compound & symmetry & case & functional & result \\
\hline
AuSe & - & (010)-oriented film, about 8 Å thick & LDA & work function 5.2 eV \\
ordered PtGe₀.₅Si₀.₅ & #26 & (010) face, 12.1 Å film & PET-OMAD-S (machine-learned potential) & surface energy 1.9 J/m² \\
BiLi₂NbO₆ & #146 & titanium on the bismuth site, 1 in 4 & LDA & calculated widest gap near the Fermi level 1.860 eV; calculated gap between filled and empty levels 0.000 eV \\
L10 PdZn & P4/mmm & (101) surface, 8.9 Å film & PBE & work function 4.7 eV \\
As₄Au₃PtSr₄ & #194 & neutral oxygen at an interstitial site, 24-atom cell, from the pure elements & SevenNet-0 (machine-learned potential) & defect formation energy -2.1 eV \\
ordered Sn₀.₅Ge₀.₅ & #53 & - & PET-MAD-S 1.6 (machine-learned potential) & energy of formation 0.1 eV per atom \\
Au₂Ba & #191 & (112̄0) face, 7.2 Å film & PBEsol & surface energy 0.7 J/m² \\
Al₄CO₄ & #36 & nitrogen on the oxygen site (site 3 of 3), 1 in 16 & PBEsol & lattice constant a 5.784 Å; lattice constant b 8.615 Å; lattice constant c 9.069 Å; mean distance from the doped site to its 3 nearest neighbours 1.883 Å; change in volume per atom 0.543 % \\